DFT results

gaseous Ga2(C3H7S)6 in the saturated vapor over solid Ga2(C3H7S)6 (C3H7S has SMILES CC(C)[S-]), molecular crystal, space group P-1, 1 formula unit per primitive cell, hypothetical packing copied from the Al analogue, an ordered model of a disordered crystal by rev-vdW-DF2 (remark: this method missed its lab check on differences between like compounds; melting and decomposition are ignored; this method overstates metal-organics' vapor pressures, on average over tenfold; this functional's sublimation energies depend on the pseudopotentials) => mole fraction x at the 1 Torr vapor-pressure temperature 0.18
gaseous Zn2(S2CNEt2)4 in the saturated vapor over solid Zn2(S2CNEt2)4, molecular crystal in the P21/c structure, primitive cell of 2 formula units by r²SCAN+rVV10//rev-vdW-DF2 (remark: the same calculation in rev-vdW-DF2 missed its lab check on differences between like compounds; melting and decomposition are ignored) => mole fraction x at the 1 Torr vapor-pressure temperature 3e-06